Simulation summary

| formula | symmetry | system | method | remark | result | lab value |
|---|---|---|---|---|---|---|
| SrAu5 | P6/mmm | -1.5% uniaxial strain along [0001] | DFT (LDA) | - | lowest optical phonon frequency at Γ (imaginary shown as negative) 37.87 cm-1 | - |
| W3S5Se | Cm | +3% biaxial strain in the (001) plane, other dimensions held | PBE+D3(BJ) | - | mean NN distance 2.442 angstrom; d_min(S–first shell) 2.426 angstrom; longest S bond length in the first coordination shell 2.434 angstrom | - |
| rock-salt zinc monoxide | Fm-3m | - | PBE+U | - | computed bandgap 0.91 eV | ZnO (P63mc): band gap = 3.2 eV (bulk) |
| ordered Ga0.5Al0.5N | P3m1 | +1% uniaxial strain along [1-100] | HSE06@PBE | - | computed direct gap E_g,dir 4.150 eV | - |
| Ca2In2O5 | Pmm2 | - | hybrid DFT (HSE06) | - | computed direct gap E_g,dir 2.817 eV | - |
| ordered Ga0.8Al0.2P | I-4 | - | DFT (PBE) | doubtful | electron effective mass 0.34 mₑ | - |
| ZrMoSi4 | P2 | -0.8% uniaxial strain along [001] | SevenNet-l3i5 (machine-learned potential) | - | mean atomic volume 15.0 Å3/atom | - |
| Cu2O | Pn-3m | - | MACE-MPA-0 (machine-learned potential) | - | lowest optical phonon frequency at Γ (imaginary shown as negative) 56.97 cm-1 | - |